- Ag₂Zr₃OF₁₂ [R3̄m]: DFT-r2SCAN slope of Eg versus pressure -58.3 meV/GPa, theoretical bandgap volume deformation potential αV 4.30 eV, theoretical dE_g^dir/d ln V 4.10 eV, bulk modulus under hydrostatic loading 73.7 GPa
- Cr₂Ti₅O₁₃ [P1̄]: r2SCAN+U slope of Eg versus pressure -9.7 meV/GPa, theoretical bandgap volume deformation potential αV 1.96 eV, theoretical dE_g^dir/d ln V 1.36 eV, d ln μ/d ln V of the magnetic moment μ 0.22, bulk modulus under hydrostatic loading 202 GPa
- Nb₂FeRuSb₂ [Pm]: DFT-r2SCAN slope of Eg versus pressure -2.5 meV/GPa, theoretical bandgap volume deformation potential αV 0.45 eV, theoretical dE_g^dir/d ln V 0.45 eV, bulk modulus under hydrostatic loading 179 GPa
- ZnGaAlSe₄ [I4̄]: DFT-r2SCAN slope of Eg versus pressure 77.9 meV/GPa, theoretical bandgap volume deformation potential αV -3.45 eV, theoretical dE_g^dir/d ln V -3.45 eV, bulk modulus under hydrostatic loading 44.3 GPa
- CdZnSe2 [P-4m2]: r2SCAN+rVV10 slope of Eg versus pressure 48.2 meV/GPa, theoretical bandgap volume deformation potential αV -2.91 eV, theoretical dE_g^dir/d ln V -2.91 eV, bulk modulus under hydrostatic loading 60.4 GPa
- Sr₅Ti₂N₆ [P1̄]: DFT-r2SCAN slope of Eg versus pressure 51.0 meV/GPa, theoretical bandgap volume deformation potential αV -4.02 eV, theoretical dE_g^dir/d ln V -4.06 eV, bulk modulus under hydrostatic loading 78.8 GPa
- Y2SiO5 [P21/c]: DFT-r2SCAN slope of Eg versus pressure 20.3 meV/GPa, theoretical bandgap volume deformation potential αV -3.05 eV, theoretical dE_g^dir/d ln V -3.32 eV, bulk modulus under hydrostatic loading 150 GPa [measured: Y2SiO5 (X2, C2/c): bulk modulus = 108 GPa (ceramic)]
- alumotantite (aluminium tantalate): DFT-r2SCAN slope of Eg versus pressure 12.8 meV/GPa, theoretical bandgap volume deformation potential αV -3.36 eV, theoretical dE_g^dir/d ln V -2.96 eV, bulk modulus under hydrostatic loading 263 GPa
- Ba₂CaSe₃ [P3̄m1]: r2SCAN+rVV10 slope of Eg versus pressure -45.1 meV/GPa, theoretical bandgap volume deformation potential αV 1.99 eV, theoretical dE_g^dir/d ln V 1.95 eV, bulk modulus under hydrostatic loading 44.1 GPa
- KGe₃As₃ [Pnma]: r2SCAN+rVV10 slope of Eg versus pressure -325 meV/GPa, theoretical bandgap volume deformation potential αV 5.01 eV, theoretical dE_g^dir/d ln V 4.13 eV, bulk modulus under hydrostatic loading 15.4 GPa
- Sr₃(BO₃)As [P6₃/mmc]: DFT-r2SCAN slope of Eg versus pressure 42.8 meV/GPa, theoretical bandgap volume deformation potential αV -2.46 eV, bulk modulus under hydrostatic loading 57.4 GPa
- LuY₇O₁₂ [I2₁2₁2₁]: DFT-r2SCAN slope of Eg versus pressure 21.5 meV/GPa, theoretical bandgap volume deformation potential αV -3.24 eV, theoretical dE_g^dir/d ln V -3.31 eV, bulk modulus under hydrostatic loading 151 GPa